DFT results

With RPBE//r2SCAN+rVV10, we obtain for the reaction SiH3CH3(g) → SiH2CH3* + H* (dissociative adsorption) at two neighbouring rebonded atoms at a step's foot (bare Si and bare Si) on clean vicinal Si(001)-2×1 with rebonded SB steps (A = 4.73 nm² per surface cell) (remark: not checked against measurements; a structure isn't fully relaxed; its electronic state is in doubt; the steps were kept buckled, though a level form with spins is lower in some methods) an overall reaction energy, from the separated reactants to the product of -1.74 eV.
Calculations on bilayer HfSe₂ in antiparallel alignment as it slides from the AbC AcB to the AbC BaC configuration (P = 8 GPa along the layer normal, ABC notation starting at the bottom, uppercase for anion sites) with rev-vdW-DF2 (remark: not checked against measurements) yield a unit-cell parameter frozen at the single-layer value of 3.734 Å, an electrostatic potential step change (top − bottom, in vacuum) of -189.9 mV, a reversible 2D polarisation P⊥ (half the absolute change in perpendicular dipole moment per unit area) of 0.841 pC/m, a second-order 2D elastic constant C11 of a single sheet of 72.4 N/m and a second-order 2D elastic constant C12 of a single sheet of 13.2 N/m.
With r2SCAN-D4//ωB97X-D3(BJ), we obtain for gaseous TiCp2Me⁻ (triplet, anion of: bis(cyclopentadienyl)(methyl)titanium) (remark: the singlet is spin-contaminated, so the true gap may differ much) an E(singlet) − E(triplet) of 0.14 eV.
Calculations on substitutional Rh on the Ga site (RhGa) in monoclinic InGaZnO₄ [P2/m] (Ga and Zn ordered in rows, charge +1, spin 1/2, about Cs symmetry, nucleus: Rh with 5 O at 1.86 to 2.05 Å, part of the defect and with the most spin) with DD-PBE0 on HSE06 geometries yield a Voronoi atomic spin population ρ of 0.652 electrons.
Calculations on Cu adatom on a free-standing 1H-MoTe₂ monolayer with a V_Te2 column vacancy (top and bottom Te of the same column missing) with RPBE on r2SCAN+rVV10 geometries (remark: not checked against measurements; leaving the opening costs more) yield a penetration barrier through the sheet from the landing site of 0.96 eV.
With PBE0-D3(BJ), we obtain for the gas-phase reaction [ZnCl(NMe2)]2 → 2 ZnCl(NMe2) (remark: not checked against measurements) a Δ_dissH(298 K) of 171.6 kJ/mol and a reaction entropy at 298 K and 1 bar of 199 J/(mol K).
Calculations on cleavage of Al(CH₃)ClI* into AlClI* and CH₃* on γ-TiAl(110) terminated by Al with optB88-vdW//rev-vdW-DF2 (remark: the same calculation in rev-vdW-DF2 missed its lab check) yield an ETS − EIS, with the adsorbed reactant as initial state of 0.34 eV and a TS energy vs. gas-phase reactant of -1.48 eV.
With optB88-vdW//rev-vdW-DF2, we obtain for SiH3CH3 adsorbed on Si-terminated tetragonal MoSi2(112) precovered with 14.5 F per nm² (1.24 nm² cell) (remark: the same calculation in rev-vdW-DF2 missed its lab check on clean surfaces; the surface itself rearranges; the layer has a lower arrangement that the search missed; may include a further rebuilding of the surface) a surface binding energy of the adsorbate, Eb (negative if bound) of -0.38 eV and a coverage-induced change in adsorption energy from the clean surface (positive if weaker) of 0.00 eV.